Task: estimate the r²SCAN result for an O atom (bonded to 1 Ga and 3 Zn; 2.93 Å from the defect) at an O vacancy with one H 2.8 Å away (charge -1; as H on metal; the missing O was bonded to 2 Ga and 1 Zn; the metals nearest to the vacant site are Ga at 1.5 Å, Zn at 1.9 Å, Ga at 2.1 Å, Zn at 3.3 Å and Ga at 3.4 Å) in gallium zinc oxide (amorphous, 1 Ga per 1 Zn) (remark: not checked against measurements; a learned potential made the glass; metals trap two of the electrons; without the cell's charged background, about 0.2 eV higher per unit of positive charge; with the core hole its sign may differ).
Answer: ΔE_B(O 1s, initial state) with respect to the pristine-film O average -0.27 eV and defect-induced initial-state shift in the O 1s binding energy of the same atom -0.06 eV

Task: estimate the r²SCAN result for an O atom (bonded to 1 Ga and 3 Zn; 2.83 Å from the defect) at an O vacancy holding one H (charge -1; as H on metal; the missing O was bonded to 1 In, 1 Ga and 2 Zn; nearest metals Zn at 1.6 Å, Zn at 1.8 Å, Ga at 2.2 Å, In at 2.3 Å and Zn at 2.6 Å) in amorphous oxide with a metal composition of In:Ga:Zn = 1:3:6 (remark: not checked against measurements; a learned potential made the glass; it may ionize in a larger cell; metals trap two of the electrons, and in HSE06 such forms are almost never as stable as charge +1; without the cell's charged background, about 0.2 eV higher per unit of positive charge; with the core hole its sign may differ).
Answer: ΔE_B(O 1s, initial state) with respect to the pristine-film O average -0.19 eV and defect-induced initial-state shift in the O 1s binding energy of the same atom 0.03 eV